Crystal	System	Method	Remark	Mean reaction energy per adsorbate for forming the adlayer from NH3(g) and H2(g), at 9.2 nm⁻² [eV]
NH adlayer on the Ir(100) surface	1.19 nm² of surface per periodic cell	rev-vdW-DF2	the surface itself rearranges; lies above a mixture of thinner and denser layers in rev-vdW-DF2	0.16